We ran r2SCAN on Sc5Co (C2/m) and found that its maximum local magnetic moment is 1.28 Bohr magnetons, its spontaneous magnetization is 0.08 T, its spin polarization ratio at the Fermi energy (absolute value) is 34 % and its energy by which FM order is favored over the best competing order is 8 meV per magnetic atom.

We ran r2SCAN on RbKS (Pnma) and found that its net magnetization is 0.00 Bohr magnetons per atom.

We ran a learned potential, quasi-harmonic to first order, on a structure that the potential relaxed and DFT didn't on Ni2HfSb (P6_3/mmc) and found that its average linear thermal expansion coefficient at 300 K (machine-learning potential) is 10.9 10⁻⁶/K, its linear thermal expansivity α averaged over 300–1000 K with a machine-learned force field is 11.3 10⁻⁶/K, its Grüneisen parameter γ at 300 K (MLIP) is 2.06, its thermal pressure coefficient at 300 K from a machine-learning potential is 5.22 MPa/K, its a-axis CTE at 300 K (MLIP) is 9.2 10⁻⁶/K and its linear thermal expansion coefficient along the b axis at 300 K from a machine-learned potential is 9.2 10⁻⁶/K.

We ran r2SCAN+rVV10 on Bi2SeS2 (R-3m) and found that its net magnetization is 0.00 Bohr magnetons per atom.

When Fe3CoGa (R-3m) (double counting: fixed, bands: r2scan, kelvin: 600) is calculated with r2SCAN+DMFT at 600 K with a fixed double counting, the minimum of the magnetic-ion character at the VBM and at the CBM (DMFT, 0 if gapless or if the gap is set by a wide band) is 0.00 %.

We ran r2SCAN on SnGe2O6 (C2/c) and found that its ΔEf is -1.76 eV/atom.

When Zr5Bi (R32) is calculated with the RPA on formation and cohesion (on r2SCAN's orbitals), the RPA cohesive energy is 5.51 eV/atom.

We ran r2SCANh on KCu2NbSe4 (Ama2) and found that its ΔEf is -0.91 eV/atom.

When Rb2Sr(SeO4)2 (R-3m) is calculated with diffusion Monte Carlo on cohesion (with LDA's fixed nodes), the DMC cohesive energy is 4.07 eV/atom.

When Cu(C4H4N2)(NO3)2·2H2O (C2/c) is calculated with HSE06, the calculated electronic band gap is 4.09 eV.

We ran r2SCAN on K2AgF4 (Cmce) (remark: the magnetic order is undecided) and found that its maximum local magnetic moment is 0.57 Bohr magnetons, its spontaneous magnetization is 0.09 T and its energy by which FM order is favored over the best competing order is 0.0 meV per magnetic atom.

We ran HSEsol on Cu2HgSnTe3Se (Cm) and found that its atomic volume is 27.9 Å^3/atom.

We ran r2SCAN on Hf2ZnB2 (P-6m2) and found that its bulk modulus B0 is 149 GPa.

We ran r2SCAN on Sr3Rh4Pb13 (Pm-3n) and found that its bulk modulus B0 is 62 GPa.

We ran r2SCAN on Li2Pd6B (P4/mmm) and found that its bulk modulus B0 is 131 GPa.

We ran the RPA on the bulk modulus (on r2SCAN's orbitals) on ZnInGaS4 (I-4) and found that its RPA bulk modulus is 45.2 GPa.

When rock-salt SrTe is calculated with r2SCAN, the volumetric mass density is 4.74 g/cm3, the decomposition energy ΔEd (compound minus competing phases) is -338 meV/atom and the cohesive energy per atom is 4.07 eV/atom. Experiment gives it a density of 4.83 g/cm³ (rock-salt) and a cohesive energy of 165 kcal/mol.

When BaCdSbF (P4/nmm) is calculated with r2SCAN+rVV10, the net magnetization is 0.00 Bohr magnetons per atom.

When a (010) slab of kyanite (Al2SiO5) is calculated with r2SCAN, the γ_surf is 1.27 J/m^2.

When RbCaI3 (Pnma) is calculated with diffusion Monte Carlo on cohesion (with LDA's fixed nodes, against r2SCAN), the DMC correction to the cohesive energy is 0.01 eV/atom.

We ran derived from diffusion Monte Carlo on cohesion (with LDA's fixed nodes) and from the RPA on formation and cohesion (on r2SCAN's orbitals) on CaMg2N2 (P-3m1) and found that its RPA underbinding in the cohesive energy is 0.17 eV/atom.

We ran HSE06 on NaSrTeF (P4/nmm) and found that its calculated direct band gap is 3.37 eV.

We ran r2SCAN on Cu2MnGeTe4 (I-42m) and found that its volumetric mass density is 5.70 g/cm3, its decomposition energy ΔEd (compound minus competing phases) is 22 meV/atom and its cohesive energy per atom is 3.22 eV/atom.

We ran spin-polarised G0W0 from HSE06 on AgMnF6 (P-1) and found that its height of the lowest empty d state above the conduction band bottom from one-shot GW on top of HSE06 is 0.00 eV.